## Pd
PET-OMAD-S (machine-learned potential) results
bulk modulus B_0: 206 GPa
experiment: bulk modulus 189 GPa (fcc)

## tetragonal Zn8Se3STe4 [I-4m2]
Stillinger-Weber (force field) results
bulk modulus B_0: 79 GPa